{"formula": "germanium-I", "case": "V_Ge-B_Ge associate, at the measured lattice, charge 0, spin 1/2, about Cs symmetry, nucleus: Ge with 3 Ge at 2.45 to 2.47 Å, with the most spin", "xc": "DFT-HSE06", "remark": "sensitive to the k-mesh; rough, as it's sensitive to the k-mesh; the isotropic part lacks core polarization", "a_iso(⁷³Ge) [MHz]": -179, "uniaxial part (A∥ − A_iso)/2 of the Ge-73 hyperfine tensor [MHz]": -19.7}